Simulation summary

With r2SCAN meta-GGA, we obtain for Zr4AuIn3 in P4/mmm, no. 123 a density of electronic states g(E) within roughly 0.2 eV on either side of the Fermi level of 0.641 states/eV per atom. Calculations on ZrNi2Si(10-10) in P6_3/mmc, no. 194 (6.8-Å-thick slab) with HSE06 hybrid DFT yield a density of electronic states g(E) within roughly 0.2 eV on either side of the Fermi level of 0.462 states/eV per atom. With DFT (PBEsol), we obtain for a slab cut parallel to the (11-20) plane of Hf2ZnN (~10 Å thick, indexed on the ordered crystal's axes, outermost Zn replaced by Cd) a density of electronic states g(E) within roughly 0.2 eV on either side of the Fermi level of 0.486 states/eV per atom. With HSE06 hybrid DFT, we obtain for Mg4In3Ga2(100) in C2/m, no. 12 (9.2-Å-thick slab) (remark: doubtful) a density of electronic states g(E) within roughly 0.2 eV on either side of the Fermi level of 0.420 states/eV per atom. Calculations on PdAu4Ag3 in I4/mmm, no. 139 with vdW-DF-cx yield a density of electronic states g(E) within roughly 0.2 eV on either side of the Fermi level of 0.306 states/eV per atom. Calculations on Hf10Ga6C(11-20) in P-31m, no. 162 (7.9-Å-thick slab) with r2SCAN meta-GGA yield a density of electronic states g(E) within roughly 0.2 eV on either side of the Fermi level of 0.810 states/eV per atom. Calculations on MoCoSi(110) in F-43m, no. 216 (9.7-Å-thick slab) with DFT-LDA yield a density of electronic states g(E) within roughly 0.2 eV on either side of the Fermi level of 0.738 states/eV per atom and a maximum site-projected spin moment of 0.003 μ_B. Calculations on La2SnO(001) in P4/nmm, no. 129 (9.2-Å-thick slab) with HSE06 hybrid DFT yield a density of electronic states g(E) within roughly 0.2 eV on either side of the Fermi level of 0.173 states/eV per atom.